{"formula": "Al(CH3)2Cl adsorbed on Al-terminated θ-CuAl2(001) precovered with 10.9 N per nm²", "case": "1.46 nm² cell", "xc": "rev-vdW-DF2", "remark": "the surface itself rearranges; may include a further rebuilding of the surface", "net atoms-in-molecules (AIM) charge of the adsorbate [e]": -0.05, "adsorbate-induced work function change [eV]": 0.29, "largest harmonic frequency of the adsorbed species [1/cm]": 2990}